## titanium(IV) oxide (TiO2) (I41/amd), (001) face, anatase structure, 19.2 Å slab, relaxed in the 1×1 cell, cut between atomic planes 1.58 Å apart, with O outermost on both sides, for the O atom 2.49 Å below the outermost atom
DFT-r2SCAN results
z − z_bulk (z along the outward surface normal): 0.00 Å
displacement parallel to the surface from the ideal bulk site: 0.11 Å
Bader charge: -1.17 e
minimum O-Ti distance: 1.925 Å

## amorphous mixed oxide of indium, gallium and zinc in the atomic proportions 2:1:3, Zn atom (bonded to 5 O; 2.81 Å from the defect) at interstitial H (charge +1; as a hydroxyl; nearest metals In at 2.7 Å, In at 2.8 Å, Zn at 2.8 Å, Zn at 2.8 Å and Ga at 3.1 Å)
DFT-r2SCAN results
remark: not checked against measurements; a learned potential made the glass; includes a lasting rearrangement of the glass; without the cell's charged background, about 0.2 eV higher per unit of positive charge; with the core hole its sign may differ
initial-state Zn 1s core-level binding energy shift relative to the Zn average in the defect-free film: -0.06 eV
defect-induced initial-state shift in the Zn 1s binding energy of the same atom: -0.01 eV

## surface reaction CH3OH(ads) → CH3(ads) + OH(ads) on CO-covered Ru(0001) (9.8 CO per nm²), cell cross-section 1.02 nm^2
rev-vdW-DF2 results
remark: this method missed its lab check on clean surfaces' barriers; the barrier may be too high, as the path starts above the reactants' lowest state
activation energy from the adsorbed reactant: 2.11 eV
activation energy of the reverse reaction from the separately adsorbed products: 2.41 eV
apparent activation energy relative to the gas-phase reactant: 1.06 eV
coverage-induced shift of the transition-state energy from its clean-surface value, both relative to the gas phase: 0.13 eV

## O vacancy near an interface of the ZrO2/SiO2/Si(001) stack, located 2.8 Å into the amorphous ZrO2 film from interface 3, the second SiO2/ZrO2 interface, bonded to 4 Zr atoms
HISS results
remark: one site in one model; a metastable level in HSE06; the same calculation in HSE06 missed its lab check
thermodynamic transition level ε(+1/0) relative to the Si valence band maximum: 0.54 eV

## As vacancy near the interface of pseudomorphic In0.5Ga0.5P on GaAs(001), 7.7 Å from the interface 1 plane, in GaAs, coordinated to 4 Ga
DFT-HSE06 results
remark: one site in one model; one charge is only metastable; this method missed its lab check
(+2/+1) charge transition level above the VBM of In0.5Ga0.5P: 0.12 eV
thermodynamic transition level (+2/+1), energy below the conduction band edge of In0.5Ga0.5P: 1.64 eV

## Mo(CO)6* → Mo(CO)5* + CO* on tetragonal MoSi2(112) (Si-terminated) with 4.8 CH3/nm² preadsorbed, cell cross-section 1.65 nm^2
optB88-vdW//rev-vdW-DF2 results
remark: the same calculation in rev-vdW-DF2 missed its lab check on clean surfaces' barriers; the surface itself rearranges; the layer rearranges into a higher form than its reference, and a lower one may exist; it binds differently on the clean surface
coverage-induced shift of the transition-state energy from its clean-surface value, both relative to the gas phase: 2.03 eV

## gallium monophosphide (GaP) (F-43m), substitutional As on the Ga site at the P-core 30° Shockley partial, Burgers vector 1/6⟨112⟩, line along ⟨110⟩, glide plane (111), core structure: glide set, with its core atoms paired along the line, one defect per 15.4 Å of line
DFT-r2SCAN results
As nearest-neighbour distance at the dislocation core (q = 0): 2.42 Å
net atomic charge of As at the dislocation core from Löwdin population analysis, charge state 0: 0.24 e
distance from the dislocation core center to the most stable site, q = 0: 1.6 Å
Voronoi excess volume, before segregation, of its most favourable core site at charge 0: 9.5 %

## boron nitride (BN) (F-43m), interstitial W atom, N_defect = 1E+20 cm-3, zero defect charge
HSE06 (partly with r2SCAN force constants) + T-matrix and Boltzmann transport results
remark: the same calculation in r2SCAN missed its lab check; from a small supercell, whose images affect the defect strongly
300 K lattice thermal conductivity with phonon MFPs boundary-limited to 20 nm: 42.9 W/m·K
300 K lattice thermal conductivity with phonon MFPs boundary-limited to 100 nm: 76.0 W/m·K
300 K lattice thermal conductivity with phonon MFPs boundary-limited to 1000 nm: 101 W/m·K

## a regular O atom near the interface of SiO2 on Si(110), 0.7 Å into the amorphous SiO2 from interface 1, total charge +1, reaction: H in a bond of the channel → H on the interface's O
HISS results
remark: one path at one site in one model; the reactants have a lower arrangement; not checked against measurements
forward activation energy: 1.58 eV
reaction energy, ΔE: -0.05 eV

## diamond cubic elemental silicon, Se substitutional next to a Se substitutional, charge +1, spin 1/2, about D3d symmetry, nucleus: Si with 4 Si at 2.35 to 2.37 Å, 3.74 Å from the atom with the most spin, mean of 12 alike
DFT-HSE06 results
remark: probably depends on the cell's size; sensitive to the k-mesh; the isotropic part lacks core polarization
²⁹Si HFC A_xx (principal value of smallest magnitude): -11.0 MHz
²⁹Si principal hyperfine coupling constant (intermediate in magnitude): -11.7 MHz
largest-magnitude principal value of the ²⁹Si hyperfine tensor: -12.8 MHz

## cassiterite (tin(IV) oxide), Si substitutional on Sn, charge 0, D2h symmetry, local vibrational mode: the highest of 3, mostly of atoms other than the defect's Si, in a phonon gap
HSE06 at r2SCAN's lattice results
remark: its lab check passed, but had no case like this
mode frequency (harmonic): 421 cm^-1

## AlH(CH3) adsorbed on Al/Cu-terminated θ-CuAl2(101)
RPBE//rev-vdW-DF2 results
remark: the same calculation in rev-vdW-DF2 missed its lab check
reaction energy for formation from Al(s) and CH4(g): 0.44 eV